First-principles data

1. Br4CdSn (C2/m): rev-vdW-DF2 mean distance from Br to its 3 nearest neighbours 2.910 Å